Computed values

r2SCAN run on ScTi2Ga4 (space group I4/mmm) finished: mean Bader charge (Sc) = 1.51 e, mean Bader charge (Ti) = 1.07 e, mean Bader charge (Ga) = -0.91 e
r2SCAN+rVV10 run on triclinic C9H12O4 (space group P1) finished: formation energy = -0.38 eV/atom
r2SCAN run on Pu2TcN3 (space group Immm) finished: nearest neighbours (Tc–N) = 1.90 Å, nearest neighbours (Pu–N) = 2.29 Å
r2SCAN run on orthorhombic SrNiPdIn5 (space group Imm2) finished: mean Bader charge (Sr) = 1.41 e, mean Bader charge (Ni) = -0.64 e, mean Bader charge (Pd) = -1.00 e, mean Bader charge (In) = 0.05 e
r2SCAN+rVV10 run on trigonal Nb3Te4Se2 (space group P3m1) finished: plasma frequency = 1.25 eV, rms Fermi velocity = 1.96 ×10⁵ m/s, resistivity times mean free path = 70.3 ×10⁻¹⁶ Ω m², lowest plasma frequency = 0.09 eV, highest plasma frequency = 1.54 eV, resistivity times mean free path along best axis = 46.9 ×10⁻¹⁶ Ω m²
r2SCAN+rVV10 run on monoclinic BaAg2SiSe2S2 (space group C2) finished: energy above hull = 12 meV/atom, cohesive energy = 4.11 eV/atom, density = 5.18 g/cm³
r2SCAN+rVV10 run on Cs2SrMgSb2 (space group Ibam) finished: mean Bader basin volume (Cs) = 43.8 Å³, mean Bader basin volume (Sr) = 22.4 Å³, mean Bader basin volume (Mg) = 8.9 Å³, mean Bader basin volume (Sb) = 63.5 Å³
r2SCAN run on Ti6InBi (space group Amm2) finished: mean Bader basin volume (Ti) = 15.0 Å³, mean Bader basin volume (In) = 27.5 Å³, mean Bader basin volume (Bi) = 30.4 Å³
r2SCAN+U run on tetragonal MnWO4 (space group I-4m2) finished: sizes of spin moments (with spin-orbit coupling, Mn) = 4.14 μB
r2SCAN run on hexagonal ZrRhAu (space group P63/mmc) finished: volume = 17.4 Å³/atom
r2SCAN run on monoclinic HgZnP2O7 (space group C2) finished: electron mass (at 18° from [101]) = 0.44 m_e, electron mass (along b) = 0.48 m_e, electron mass (at 4° from [10−1]) = 0.64 m_e
r2SCAN run on tetragonal Zr4RhAl (space group I422) finished: volume = 20.2 Å³/atom
r2SCAN run on cubic Mg16TiAl12 (space group I-43m) finished: nearest neighbours (Al–Al) = 2.63 Å, nearest neighbours (Mg–Al) = 2.88 Å, nearest neighbours (Mg–Mg) = 3.03 Å, nearest neighbours (Mg–Ti) = 3.09 Å
r2SCAN run on Ag2Au9In (space group P4/mmm) finished: interband ε2 (3 eV) = 8.4, interband ε2 (5 eV) = 4.3
r2SCAN run on orthorhombic YSb3O9 (space group Cmcm) finished: bulk over shear modulus = 2.75, longitudinal sound speed = 6.12 km/s, transverse sound speed = 3.03 km/s, mean sound speed = 3.40 km/s, Debye temperature = 434 K, minimum lattice thermal conductivity = 1.2 W/(m K)
r2SCAN run on Rb2RhF6 (space group P-3m1) finished: electron effective mass = 30.00 m_e
r2SCAN run on SrTaO3 (space group P4/mbm) finished: unscreened plasma energy of free electrons = 4.96 eV, lowest plasmon = 2.28 eV, width of clear window above plasmon = 0.08 eV, plasmonic quality −ε1/ε2 at 633 nm = 4.1, sunlight absorbed by an opaque piece = 35 %, daylight through a 10 nm film = 90 %
r2SCAN run on monoclinic CuTaTe2 (space group P21/m) finished: states at Fermi level with spin-orbit coupling = 0.30 per eV per atom
r2SCAN+rVV10 run on rhombohedral AgSn4Se8 (space group R-3m) finished: interband ε2 (0.5 eV) = 1.5, interband ε2 (0.75 eV) = 8.2, interband ε2 (1 eV) = 1.5, interband ε2 (1.25 eV) = 1.9, interband ε2 (1.5 eV) = 2.1, interband ε2 (2 eV) = 4.0
r2SCAN+U run on rhombohedral CrSb3(PO4)6 (space group R3) finished: distance to the next valence band of its spin = 0.06 eV, distance to the valence top of the other spin = 1.04 eV
r2SCAN+U shifted to the HSE06 gap run on CrMoF6 (space group R-3) finished: refractive index at long wavelengths = 1.64, electronic permittivity = 2.70, refractive index at 589 nm = 1.67, birefringence at long wavelengths = 0.018, birefringence at 589 nm = 0.021, Abbe number = 34
HSE06 run on monoclinic Gd(C2O4)Cl·3H2O (space group P21/c) finished: calculated band gap = 5.05 eV
r2SCAN run on monoclinic Y4Ga2Sn5 (space group P2/m) finished: electrons per atom (filled shells, Y 4d) = 2.1, band centre from the Fermi level (filled shells, Y 4d) = -2.23 eV, electrons per atom (filled shells, Ga 4s) = 1.0, band centre from the Fermi level (filled shells, Ga 4s) = -7.28 eV, electrons per atom (filled shells, Ga 4p) = 2.4, band centre from the Fermi level (filled shells, Ga 4p) = -3.20 eV
r2SCAN+rVV10 run on monoclinic RbSbOSe (space group Cc) finished: quadrupole coupling size (Sb) = 421 MHz, highest NQR line (Sb) = 124 MHz, field gradient Vzz (O) = -9.13 ×10²¹ V/m², field gradient's asymmetry (O) = 0.83, quadrupole coupling size (O) = 5.65 MHz, highest NQR line (O) = 1.54 MHz
r2SCAN+rVV10 run on monoclinic C5H5CuIN3O2 (space group P21/c) finished: electron mass (along a) = 13 m_e, electron mass (along b) = 20 m_e
r2SCAN+rVV10 run on Ba3SnP4 (space group Pnma) finished: field gradient Vzz (Sn) = 10.6 ×10²¹ V/m², field gradient's asymmetry (Sn) = 0.79
r2SCAN+rVV10 run on hexagonal Ca10Bi3Sb3 (space group P-62m) finished: bulk modulus = 39 GPa
r2SCAN+rVV10 shifted to the HSE06 gap run on triclinic C16H17N3O4 (space group P-1) finished: refractive index at long wavelengths = 1.92, electronic permittivity = 3.69, refractive index at 589 nm = 2.16, birefringence at long wavelengths = 0.768, birefringence at 589 nm = 1.249, onset of direct absorption at 1 per μm = 2.60 eV
r2SCAN+U run on Ba4UPu3O12 (space group P-1) finished: magnetic moment = 0.70 μB/atom
r2SCAN+rVV10 run on orthorhombic CsGd2Ag3Se5 (space group Cmcm) finished: elastic constant (C11) = 90.3 GPa, elastic constant (C12) = 43.2 GPa, elastic constant (C13) = 22.0 GPa, elastic constant (C22) = 75.6 GPa, elastic constant (C23) = 25.0 GPa, elastic constant (C33) = 86.8 GPa
r2SCAN run on hexagonal Ca3IrAl3Ge2 (space group P-62m) finished: quadrupole coupling size (Al) = 7.53 MHz, highest NQR line (Al) = 2.15 MHz, field gradient Vzz (Ge) = -13.7 ×10²¹ V/m², field gradient's asymmetry (Ge) = 0.00, quadrupole coupling size (Ge) = 64.7 MHz, highest NQR line (Ge) = 10.8 MHz
r2SCAN run on rhombohedral La3Pt8Sb (space group R3m) finished: calculated band gap = 0.00 eV